Calculated properties

At the DFT-r2SCAN level, As substituting for Te (site 1 of 2) in Sn2S3Te (P1) (1 in 4) shows a density of states within about 0.4 eV of the Fermi level of 0.127 states/eV per atom.

At the DFT-r2SCAN level, SrBa3S2H4 (Cm, No. 8) shows a mean distance from Ba to its 4 nearest neighbours of 2.737 Å and a mean distance from Sr to its 4 nearest neighbours of 2.631 Å.

According to DFT-PBEsol, a neutral Sc-on-Fe antisite in ScMnFe2C (P4/mmm) (40-atom cell) has a density of states within about 0.4 eV of the Fermi level of 0.919 states/eV per atom, a net spin moment of the cell of 0.000 μB and a largest spin moment on one atom of 1.516 μB.

At the r2SCAN+D3(BJ) level, a neutral Sr vacancy (9-fold site) in Sr2As (I4/mmm) (30-atom cell, As-rich) (remark: doubtful: it includes the strain energy of another functional's geometry) shows a formation energy of -0.27 eV.